Calculated properties

Task: estimate the r2SCAN+rVV10 result for LiAlSi2P4 (space group I-4).
Answer: volumetric mass density 2.34 g/cm3, formation energy with respect to competing phases -10 meV per atom and cohesive energy 4.12 eV per atom

Q: What does r²SCAN give for In2Mo5O10 (space group P-1)?
A: The volumetric mass density is 5.93 g/cm3, the formation energy with respect to competing phases is 98 meV per atom and the total DOS at the Fermi energy is 0.11 per eV per atom.

Q: What does r2SCAN+rVV10 give for AgCd2InS4 (space group Cmmm)?
A: The volumetric mass density is 6.03 g/cm3, the formation energy with respect to competing phases is 26 meV per atom and the cohesive energy is 3.25 eV per atom.

Task: estimate the r²SCAN result for Ti$_{4}$As$_{3}$ (space group I$\bar{4}$3d, No. 220).
Answer: volumetric mass density 6.15 g/cm3, formation energy with respect to competing phases 39 meV per atom, cohesive energy 4.90 eV per atom and total DOS at the Fermi energy 0.84 per eV per atom

Q: What does r²SCAN give for CuRu2Br6 (space group Cm)?
A: The volumetric mass density is 5.70 g/cm3, the formation energy with respect to competing phases is 54 meV per atom, the cohesive energy is 3.08 eV per atom and the total DOS at the Fermi energy is 0.67 per eV per atom.

Q: What does r2SCAN+rVV10 give for La$_{6}$TeI$_{10}$ (space group P$\bar{1}$, No. 2)?
A: The volumetric mass density is 5.26 g/cm3, the formation energy with respect to competing phases is 37 meV per atom and the cohesive energy is 4.11 eV per atom.

Q: What does r²SCAN give for Ti$_{2}$BC (space group Pmma, No. 51)?
A: The volumetric mass density is 4.63 g/cm3, the formation energy with respect to competing phases is 47 meV per atom, the cohesive energy is 6.72 eV per atom and the total DOS at the Fermi energy is 0.34 per eV per atom.

Task: estimate the r²SCAN result for NbPd$_{17}$Au$_{7}$Zn$_{11}$Al$_{12}$ (space group P3m1, No. 156).
Answer: volumetric mass density 10.17 g/cm3, formation energy with respect to competing phases 50 meV per atom, cohesive energy 3.92 eV per atom and total DOS at the Fermi energy 0.25 per eV per atom